Computed values

Ga_Si (8-fold site) in orthorhombic YbScSi2 in Amm2 (with 25% gallium and +0.75% equibiaxial strain parallel to (100) in the ordered crystal's frame) was studied in GGA-PBEsol, where its density of states N(E) averaged over approximately EF ± 0.4 eV equals 1.593 states/eV per atom.

As_Ge (site 3 of 7) in orthorhombic Sn5Ge11 in Pmm2 (4.55% As-doped) was studied in GGA-PBEsol, where its density of states N(E) averaged over approximately EF ± 0.4 eV equals 0.129 states/eV per atom.

In_Si in tetragonal La3Si2 in P4/mbm (on 1 of 12 sublattice sites) was studied in LDA, where its density of states N(E) averaged over approximately EF ± 0.4 eV equals 0.996 states/eV per atom.

Within MS2, neutral V_W in trigonal NbWS2Se2 in P3m1 (24 atoms per supercell) is found to have a density of states N(E) averaged over approximately EF ± 0.4 eV of 0.639 states/eV per atom.